Within r2SCAN ΔSCF on r2SCAN+rVV10 geometries, a surface O atom (bonded to Si, and to Hf of the adsorbate; 0.3 Å below the adsorbate-free surface's top heavy atom) beside the adsorbed product of the step O-Hf(NEt2)3* + NH3 → O-Hf(NH2)(NEt2)2* + HNEt2 (earlier: Hf(NEt2)4 binds at O-H and loses NEt2 as HNEt2) on SiO<sub>2</sub>(101) (α-cristobalite, single SiOH: 4.9 nm⁻²) (adsorption density 0.61 nm⁻²) (remark: its lab check passed, but had no case like this; the product may have lower forms) is found to have a core-level O 1s binding energy (from the vacuum level of the adsorbate-free surface, calibrated to one measured line) of 536.37 eV, a core-level O 1s binding-energy shift (relative to the substrate's own line) of -1.61 eV, an initial-state part of the O 1s shift (relative to the substrate's own line) of -0.93 eV and a final-state (screening) part of the O 1s shift (relative to the substrate's own line) of -0.68 eV.